Computed values

## TiNbPt6 [No. 123]
DFT (r2SCAN) results
spin-wave velocity along the fastest direction: 20 km/s

## La5Mo2O12 [No. 1]
DFT (r2SCAN) results
spin-wave velocity along the fastest direction: 41 km/s
minimum spin-wave velocity: 1.8 km/s

## NiVSe3 [No. 40]
DFT (r2SCAN) results
spin-wave velocity along the fastest direction: 27 km/s

## Ti4NbPt5 [P4/mmm]
DFT (r2SCAN) results
spin-wave velocity along the fastest direction: 8.5 km/s